Computed values

fluorinated monoclinic HfO2(-111), with 18.3 F per nm², one impact of a neutral 15 eV Ar atom, incident along the normal, on a line that passes 1.14 Å from F 1.0 Å above the top and 1.30 Å from Hf 0.5 Å below the top, slab at 0 K, depths below the host's highest atom, negative above it by r2SCAN molecular dynamics (remark: the total energy wasn't well conserved; one trajectory, not a mean) -> ΔE<sub>pot</sub> at 1.3 fs -0.02 eV, ΔE<sub>pot</sub> at 8.9 fs 0.09 eV, ΔE<sub>pot</sub> at 16.7 fs 1.13 eV, ΔE<sub>pot</sub> at 25.1 fs 3.84 eV, ΔE<sub>pot</sub> at 35.6 fs 5.63 eV, ΔE<sub>pot</sub> at 52.1 fs 7.49 eV
formation of 2 H* from H<sub>2</sub>* on Rh(111) carrying 2.5 EtCp groups/nm², periodic surface cell of 1.57 square nanometres by harmonic transition-state theory on r2SCAN+rVV10//rev-vdW-DF2 (remark: the same calculation in rev-vdW-DF2 missed its lab check on clean surfaces' barriers; the slab's lower magnetic state isn't used) -> log10 of the reverse rate constant in s⁻¹ at 300 °C, per site at unit coverages 6.3, log10 of the unblocked reaction probability per gas-surface encounter at 300 °C (no blocking by the layer) -0.2
m-zirconium(IV) oxide, N replacing O (N<sub>O</sub>), lowest-energy configuration for each charge state by DD-r2SCAN (remark: the supercell may bias an open shell's anisotropy; not checked against measurements) -> linear strain dependence of the formation energy under in-plane biaxial tension on (001), defect charge +4, Fermi level pinned at the valence band edge 26 meV/%, linear coefficient of E<sub>f</sub>(ε) for uniaxial stress in the [100] direction, ε > 0 in tension, charge state +4, ε<sub>F</sub> at the VBM 11 meV/%
bare W(110), P atom (in HP; bonded to H, and to 4 W of the surface) of reacted PH3 (split into HP (on W) and 2 × H (on W)), coverage 0.88 per nm² by PBEsol ΔSCF on r2SCAN+rVV10 geometries (remark: its lab check passed, but had no case like this; other products may be lower) -> Fermi-referenced P 2p3/2 XPS binding energy calibrated to a single measured peak 129.34 eV
Ga<sub>2</sub>O<sub>3</sub> in the amorphous phase, O atom (neighbours Ga at 1.85 Å (which has 4 O), Ga at 1.89 Å (3 O), Ga at 2.02 Å (5 O); 3.1 Å from the defect) at an O vacancy (charge +1; the missing O was bonded to 3 Ga; nearest metals Ga at 1.9 Å, Ga at 2.0 Å, Ga at 2.2 Å, Ga at 3.1 Å and Ga at 3.3 Å) by r2SCAN (remark: not checked against measurements; a learned potential made the glass; this form is never the stable one in HSE06) -> ¹⁷O Fermi contact term -58.8 MHz, principal ¹⁷O HFCC (smallest in magnitude) -49.4 MHz, ¹⁷O hyperfine principal value (intermediate in magnitude) -49.6 MHz, ¹⁷O HFC tensor principal value of greatest magnitude -77.4 MHz
surface reaction CH<sub>3</sub>NC(CH<sub>3</sub>)NCH_ads → CH<sub>3</sub>NC(CH<sub>3</sub>)NC_ads + H_ads on NiAl(110), Al/Ni termination by harmonic transition-state theory on RPBE//rev-vdW-DF2 -> log10 k<sub>f</sub>(200 °C) in s⁻¹ 3.5, log10 k<sub>f</sub>(300 °C) in s⁻¹ 5.3, log10 k<sub>f</sub>(400 °C) in s⁻¹ 6.5, log10 of the reverse rate constant in s⁻¹ at 300 °C, per site at unit coverages 4.2
silanol-terminated alpha-cristobalite SiO<sub>2</sub> (101) surface, 4.9 OH nm⁻², all single silanols, etch step (*O)3Si(OH) + HBr(g) → (*O)3SiBr + H2O(g) (HBr replacing OH), in-plane supercell area: 1.63 nm2 by ωB97M-V//r2SCAN+rVV10 (remark: not checked against measurements) -> adsorption energy before reaction (negative if bound) -0.27 eV, reaction energy from the separated reactants to the separated products 0.36 eV, best-site net reaction energy including product desorption, relative to the separated reactants 0.25 eV, reaction energy from the separated reactants to the adsorbed products, before desorption -0.21 eV, E<sub>des</sub>(product) 0.57 eV
TS geometry for migration of atomic nitrogen into Ir(111), N areal density 1.7 nm⁻², path endpoints: lowest-energy subsurface sites ≤ 2.15 Å and 2.15–4.3 Å deep by rev-vdW-DF2 -> frozen-host vibration frequency of the nitrogen atom for the softer of its two modes transverse to the path 814 cm-1, ν<sub>⊥</sub>(N) (higher of two modes perpendicular to the path, fixed host) 859 cm-1